crystal & case & method & remark & highest defect-mode frequency in the harmonic, fixed-host approximation [cm-1] & Bader charge q$_{Bader}$ of that F [e] \\
\hline
F_O defect in a-In-Ga-O (In/Ga = 3/1) & Q = +1, fluoride ion, CN = 2, F–Ga/F–In distances 1.85/2.33 Å & r²SCAN & a learned potential made the glass & 474 & -0.79 \\